Compound  Symmetry  System  Method  Result  expt.
HfCl3 (hafnium(III) chloride)  P-62m, no. 189  -  r²SCAN+rVV10  formation energy per atom -2.02 eV/atom  HfCl3 (phase not stated): formation enthalpy = -195 kcal/mol (298 K)
TlPdBr3  Pbam  -  r²SCAN+rVV10  formation energy per atom -0.62 eV/atom  -
RbFeS2  C2/c, no. 15  -  GGA-PBE  magnetic moment 0.00 Bohr magnetons per atom  -
V8O7F2  R-3m, no. 166  -  r²SCAN+U+rVV10  magnetic moment 0.00 Bohr magnetons per atom  -
KCd4As3  R-3m, no. 166  -  r²SCAN+rVV10  magnetic moment 0.00 Bohr magnetons per atom  -
Na2HgF6  Fm-3m  -  r²SCAN  largest local moment 0.56 μB; μ_0M_s 0.00 T; magnetic energy difference ΔE = E_other − EFM (lowest-energy other order) -26.2 meV per magnetic atom  -
La2BiAs  R-3m, no. 166  -  r²SCAN  calculated density 7.03 g/cm^3; energy above the lowest-energy combination of other phases 25 meV per atom; cohesive energy Ec 4.80 eV/atom; DOS at the Fermi level 0.08 per eV per atom  -
Rb2MnF6 (dirubidium hexafluoromanganate)  Fm-3m, no. 225  -  r²SCAN with spin-orbit coupling in second variation  r2SCAN orbital moment on the atom with the largest magnetic moment -0.017 μB  -
CaMg2Si2  P4/mmm  no spin  r²SCAN  shear modulus μ 42 GPa; Young's modulus of elasticity 102 GPa  -
CoNiBe2  P4/mmm, no. 123  -  r²SCAN  calculated density 6.59 g/cm^3; energy above the lowest-energy combination of other phases -13 meV per atom; cohesive energy Ec 4.59 eV/atom; DOS at the Fermi level 0.39 per eV per atom  -
α-moly disilicide  -  -  GGA-PBE  shear modulus μ 180 GPa; Young's modulus of elasticity 418 GPa  shear modulus = 164.8 GPa (tetragonal, sample density 5.991 g/cm3, about 96% dense), Young's modulus = 405 GPa (ceramic, sintered, approximately 5% porosity)
CeCrF6  I4/m  -  r²SCAN  average volume per atom 18.0 Å³/atom  -